Computed values

crystal; case; method; remark; result
Y2Si2O7 glass; one Ar atom, at the minimum-energy site of one simulation cell, centre 2.56 Å from the closest atom of the guest-free glass, closest contact Ar···O = 2.74 Å; rev-vdW-DF2 on r2SCAN+rVV10 geometries; "not checked against measurements; a learned potential made the glass"; solution energy (from the free gas, negative if bound) 0.41 eV
V_N–O complex near the SiO2/GaN(1-100) interface; located in GaN, interface 1 at a distance of 0.5 Å; TASK; "one site in one model; a metastable level in HSE06; the same calculation in HSE06 missed its lab check"; "transition level above valence band of GaN (+1/0) 2.81 eV; transition level above valence band of GaN (0/-1) 2.23 eV"
C-type yttrium(III) oxide; Zr on the Y site neighboring Zr on the Y site, charge state 0, at the Y site coordinated by 6 O at 2.25–2.33 Å; r2SCAN; such values missed their lab check; "initial-state O 1s binding-energy shift from the perfect crystal (one atom 1.3 Å from the defect's centre) 0.52 eV; initial-state O 1s binding-energy shift from the perfect crystal (one atom 2.6 Å from the defect's centre) 0.29 eV; initial-state O 1s binding-energy shift from the perfect crystal (mean over 2 atoms 2.8 Å from the defect's centre) 0.29 eV; initial-state O 1s binding-energy shift from the perfect crystal (one atom 2.9 Å from the defect's centre, the lower in value of 2 sorts there) 0.20 eV; initial-state O 1s binding-energy shift from the perfect crystal (mean over 2 atoms 2.9 Å from the defect's centre, the higher in value of 2 sorts there) 0.32 eV; initial-state O 1s binding-energy shift from the perfect crystal (one atom 3.3 Å from the defect's centre) 0.14 eV"
the aqueous oxidation of the Ga-As bond of Ga(OH)2(H2O)-AsH2 (a cluster model of GaAs) by H2O2; 6 further explicit waters, etchant at 1 mol/L, multistep oxidation; PBE0-D3(BJ)/SMD//B3LYP-D4; "this method missed its lab check; includes the metal's uptake of water; the metal may hold too few waters"; "Gibbs energy of the reactant complex relative to the separated reactants (25 °C) -18.7 kJ/mol; Gibbs energy of the first transition state relative to the separated reactants (Ga-O forms, Ga-O breaks and 2 H transfers, 25 °C) 32.1 kJ/mol; Gibbs energy of the intermediate relative to the separated reactants (with the bond whole and a new group other than water on the metal, 25 °C) -12.6 kJ/mol; Gibbs energy of the second transition state relative to the separated reactants (As-O forms, Ga-As breaks, O-O breaks and H transfer, 25 °C) 80.4 kJ/mol; Gibbs energy of the product complex relative to the separated reactants (25 °C) -313.8 kJ/mol"
atomic Cl adsorbed on Ni-terminated δ-Ni2Si(100) (axes b < a < c) precovered with 2.9 PF3 per nm²; 1.05 nm² cell; optB88-vdW//rev-vdW-DF2; the same calculation in rev-vdW-DF2 missed its lab check on clean surfaces; "adsorption energy (negative if bound) -3.46 eV; change in adsorption energy from the clean surface (positive if weaker) 0.05 eV"
the reaction Me-amd* → CH3CNCH3* + CH3N* on Co/Si-terminated CoSi2(110); Me-amd: N,N'-dimethylacetamidinate; rev-vdW-DF2; -; "C-N distance in the transition state (breaking bond) 1.80 Å; magnitude of the transition state's imaginary frequency (rigid slab) 307 cm-1; net Bader charge on the adsorbate in the transition state -1.85 e; zero-point correction to the forward barrier -0.10 eV"
silicon (Si); substitutional Zn neighboring an interstitial C atom, total magnetization (μB): 1 for q = +1, 0 for q = 0; r2SCAN; "it has rearranged away from the named sites; the same atoms are lower as another defect; such energies were too low in their lab check"; "vertical emission energy if radiative (electron capture at charge +1) 0.41 eV; vertical photoionization energy (hole release from charge +1) 0.36 eV"
amorphous gallium zinc oxide with an atomic Ga:Zn ratio of 1:5; "O atom (bonded to 1 Ga and 2 Zn; 3.04 Å from the defect) at an O vacancy (charge +2; the missing O was bonded to 1 Ga and 3 Zn; nearest metals Zn at 2.3 Å, Zn at 2.4 Å, Zn at 2.5 Å, Ga at 3.1 Å and Zn at 3.4 Å)"; LAK on r2SCAN geometries; "such values missed their lab check; a learned potential made the glass; includes a lasting rearrangement of the glass"; quadrupole coupling C_Q of ¹⁷O -4.66 MHz